First-principles data

We ran PET-MAD-S 1.6+D3(BJ) (machine-learned potential) on ordered Mg0.75Zn0.25O in R-3m (under uniaxial strain of +0.8% in the [1-100] direction) and found that its strain energy is 0.614 meV/atom and its tension-positive uniaxial stress is 2.497 GPa.
When AgSc2AsSe2 in I-4m2 is calculated with LC-ωPBE, the theoretical Eg is 6.5 eV.
When ordered Sc0.25Ga0.5Al0.25N in Cmmm is calculated with TPSS (remark: doubtful), the hole effective mass (harmonic mean over directions) is 0.661 m₀.
When V2CP2 in C2/m is calculated with DFT-LDA, the V/N is 11 Å³/atom.
We ran BEEF-vdW on SrMg2As2 in I4/mmm and found that its V/N is 25 Å³/atom.
We ran DFT (PBEsol) on Li2SiN2 in I4/mmm (at the lattice parameters of Li2CN2) and found that its hole effective mass (harmonic mean over directions) is 1.382 m₀.
When fluorite calcium difluoride (+3% equibiaxial strain in (110), other strain components zero) is calculated with r2SCAN meta-GGA, the nearest-neighbor distance averaged over all atoms is 2.384 Å, the d_min(Ca–first shell) is 2.384 Å and the longest Ca bond length in the first coordination shell is 2.422 Å.
When MgLi2SnTe4 in I-4 (pressure: 3 GPa) is calculated with PET-OMAD-S (machine-learned potential), the minimum optical phonon frequency ω_min at the Γ point (imaginary modes negative) is 17.42 1/cm.
When chalcopyrite CdGeP2 in I-42d (-1.5% uniaxial strain along [001], other dimensions held) is calculated with PET-OMat-S (machine-learned potential), the strain energy is 1.406 meV/atom and the tension-positive uniaxial stress is -1.315 GPa.
When BaCdGa in P63/mmc (at the lattice parameters of BaCdSn) is calculated with PET-OMAD-S (machine-learned potential) (remark: without LO-TO splitting), the highest optical phonon frequency at Γ is 117 1/cm.
We ran DFT (PBEsol) on KCuO in I4/mmm (under biaxial strain of -1.5% in the (001) plane) (remark: without LO-TO splitting) and found that its highest optical phonon frequency at Γ is 620 1/cm.
When As4Te3 in R-3m (pressure: 1.5 GPa) is calculated with rVV10 (remark: without LO-TO splitting), the highest optical phonon frequency at Γ is 216 1/cm.
We ran PET-MAD-S 1.6 (machine-learned potential) on CsCaLaI6 in P312 (remark: without LO-TO splitting) and found that its highest optical phonon frequency at Γ is 182 1/cm.
When In4N2AsSb in Pmm2 is calculated with HSE06 hybrid DFT, the average DOS within approximately ±0.2 eV of the Fermi level is 0.103 states/eV per atom, the Hill shear modulus is 29.33 GPa, the Hill-averaged Young's modulus is 78.40 GPa, the ν (Hill average) is 0.336, the Vickers hardness (empirical model) is 4.430 GPa and the longitudinal wave velocity of the polycrystalline aggregate is 4.332 km/s.
When SrBeSbH in P3m1 (+1.5% uniaxial strain along [0001]) is calculated with DFT-LDA, the V/N is 18 Å³/atom.
When Mg6Ti2NbPb3 in C2/m is calculated with optB86b-vdW, the theoretical Eg is 0.0 eV.